{"compound": "V_O–N complex (2 N in place of 2 O next to the vacancy) near the a-SiO2/a-InGaZnO4 interface in model 2", "system": "a-InGaZnO4 side of interface 2, d = 0.5 Å", "method": "HSE06", "remark": "one site in one model; the glass itself may hold the carrier; involves a charge at which two N have bonded as N2 or its anion; the defect moves or rebonds away from this site; includes a wider rearrangement of the stack; an unsure charge correction; this method missed its lab check", "ε(+5/0) − E_VBM, a-InGaZnO4 [eV]": 1.79}